Calculated properties

We ran r2SCAN+rVV10 on TeSe5 (space group C2, monoclinic) and found that its calculated band gap is 0.91 eV.

We ran r2SCAN+rVV10 on tellurium disulfide (space group R-3m, rhombohedral) and found that its calculated band gap is 0.47 eV.

We ran HSE06 on Cu2CdSnTe2Se2 (space group C2) and found that its calculated band gap is 0.68 eV.

We ran r2SCAN+U on Ti2GeO6 (space group Ibam, orthorhombic) and found that its calculated band gap is 4.50 eV.

We ran r2SCAN+rVV10 on AlGeTe3 (space group P-31m, trigonal) and found that its calculated band gap is 1.36 eV.

We ran r2SCAN+U on Bi2CoMnO6 (space group C2/c, monoclinic) and found that its calculated band gap is 1.30 eV.

We ran HSE06 on Na6CeO5 (space group I4mm, tetragonal) and found that its calculated band gap is 4.08 eV.

When Co2Sn13 (space group P-1, triclinic) is calculated with r2SCAN, the calculated band gap is 0.00 eV.